Calculated properties

Al3Zr2, (110) film, about 9 Å thick ({210} on the underlying cubic axes), with Sn for the outermost Al by DFT-HSE06 -> computed electronic band gap 0.00 eV